DFT results

| Formula | System | Method | Si-Si WBO (bond to leaving group) | IAO atomic charge at the Si centre [e] | IAO-derived partial atomic charge on the Si being displaced [e] | Wiberg index for the partially formed Si-O bond |
|---|---|---|---|---|---|---|
| first transition state in the aqueous oxidation of the Si-Si bond of Si(OSiH3)3-SiH3 (a cluster model of silicon under its native oxide) by peracetic acid | 3 further explicit waters, etchant at 1 mol/L, multistep oxidation; at this point: Si-O forms and H transfer | ωB97M-V/SMD//B3LYP-D4 | 0.90 | 1.47 | 0.33 | 0.26 |